r2SCAN meta-GGA gives B_Si substitutional defect in the Si core of a pure-edge Lomer dislocation in CSi (F-43m, #216) (Burgers vector 1/2⟨110⟩, line along ⟨110⟩, glide plane (001), core structure: 5/7 ring, one defect per 12.3 Å of line) (remark: the crystal between the cell's cores is strongly sheared) a distance from B to its nearest atom (in the bulk, charge -1) of 1.77 Å and a Löwdin charge of B (in the bulk, charge -1) of 0.10 e.